Computed values

When Cu substituting for W at the coincidence interface of tetragonal WSi2(110) with Si-terminated 3C-SiC(111) (W replaced by a solute atom 1.3 Å from the interface, coverage one solute per 0.71 nm², 4 and 9 surface cells matched, relative rotation 0.2°, SiC strained -1.7% and -2.5%) is calculated with DFT-r2SCAN (remark: not checked against measurements; an idealized interface, with no sites tried inside the SiC), the segregation energy from a substitutional site in bulk WSi2 (negative if bound) is -1.99 eV. When Ni substituting for W at the (211) twin boundary in C11b WSi2 (solute at the most compressed W site of the GB, 1 atom per 0.85 nm²) is calculated with DFT-r2SCAN (remark: not checked against measurements), the segregation energy from a substitutional site in bulk WSi2 (negative if bound) is -0.66 eV. We ran DFT-r2SCAN on P on the W site at the coincidence interface between tetragonal WSi2(110) and Ta-terminated TaN(0001) in the WC structure (W replaced by a solute atom 0.5 Å from the interface, coverage one solute per 0.71 nm², 4 and 9 surface cells matched, relative rotation 0.2°, TaN strained 3.1% and 2.3%) (remark: not checked against measurements; an idealized interface, with no sites tried inside the TaN; the solute relaxes over 1 Å off that site) and found that its segregation energy from a substitutional site in bulk WSi2 (negative if bound) is -2.38 eV.